formula	space group	case	method	result
Heusler GaNi₂Sc(110) slab	-	6.3 Å film	PET-OMat-S (machine-learned potential)	γ_surf 1.3 J m-2
W₂GeSi₃	P2₁/m, no. 11	-	PBEsol	ΔHf -0.3 eV per atom